Computed values

*MoOCl3 → *MoCl3 + *O on Mo(110) predosed with chlorine to 8.0 atoms nm⁻², slab cell with a surface area of 1.12 nm²; rev-vdW-DF2 (remark: the layer rearranges into a higher form than its reference, and a lower one may exist); Mo-O bond length in the transition state (breaking bond) 2.92 Å; modulus of the imaginary harmonic frequency of the transition structure on a rigid slab 36 cm-1; net adsorbate charge at the transition state from Bader analysis -1.47 e; ZPE difference between transition state and initial state -0.02 eV
MoO2Cl2* dissociation into MoOCl2* and O* on Si-terminated Mo3Si(110) with 5.9 preadsorbed I atoms per nm², slab cell with a surface area of 1.35 nm²; rev-vdW-DF2 (remark: the barrier may be far too high, as the path may not begin at the reactant's lowest pose; the saddle has no imaginary mode on a rigid slab; the layer rearranges into a higher form than its reference, and a lower one may exist); Mo-O bond length in the transition state (breaking bond) 3.20 Å; net adsorbate charge at the transition state from Bader analysis -2.54 e; ZPE difference between transition state and initial state -0.01 eV